With DFT-LDA, we obtain for Ni4SnSiO8 (F-43m) (spins tetrahedral) a net magnetization of 0.00 μB/atom.
With GGA-PBEsol, we obtain for Fe<sub>7</sub>Co<sub>3</sub>PdNi<sub>3</sub> (P4mm) a net magnetization of 1.82 μB/atom.
Calculations on PdNi<sub>6</sub>Co<sub>3</sub>Sn<sub>2</sub> (P-3m1) with GGA-PBEsol yield a net magnetization of 0.49 μB/atom.
Calculations on Co<sub>2</sub>Ni<sub>3</sub>Al<sub>4</sub> (Pmmm) with GGA-PBEsol yield a net magnetization of 0.38 μB/atom.
Calculations on HfCrRuAl (F-43m) (biaxially strained by +2.4% in the (111) plane) with rSCAN yield a net magnetization of 0.75 μB/atom.
With GGA-PBEsol, we obtain for CoCuAl4O8 (F-43m) a net magnetization of 0.29 μB/atom.
Calculations on Mn<sub>2</sub>FeAl<sub>3</sub> (P4/mmm) (biaxially strained by -1% in the (001) plane) with SOGGA yield a net magnetization of 0.00 μB/atom.
With r²SCAN, we obtain for NiPd5 (C2/m) (on the lattice of PtPd5) a net magnetization of 0.48 μB/atom.
Calculations on MnCo2Sn (Fm-3m) with r²SCAN+SOC yield a net magnetization of 1.31 μB/atom. As measured, MnCo2Sn (Fm-3m) has a saturation moment per atom of 1.27 μB.
With AM05+U, we obtain for Ba<sub>2</sub>NiO<sub>2</sub>F<sub>2</sub> (I4/mmm) (remark: doubtful: the run may have ended in a false, metastable or unconverged electronic or spin state) a net magnetization of 0.11 μB/atom.
With r²SCAN, we obtain for PdPt4Ni3 (I4/mmm) a net magnetization of 0.59 μB/atom.
Calculations on U2AsN2 (P-3m1) with PBEsol+SOC (remark: doubtful) yield a net magnetization of 0.39 μB/atom.
With HLE17, we obtain for KCdCrBr6 (P312) (-0.5% biaxial strain in the (0001) plane) a net magnetization of 0.33 μB/atom.
With TM, we obtain for KMn<sub>2</sub>Cl<sub>7</sub> (Cmmm) (remark: not the ground state) a net magnetization of 0.80 μB/atom.
With GAM, we obtain for Sc2MnCdC (P4/mmm) a net magnetization of 0.00 μB/atom.
Calculations on Nb<sub>2</sub>MnAu<sub>9</sub> (P4/mmm) with optB86b-vdW yield a net magnetization of 0.36 μB/atom.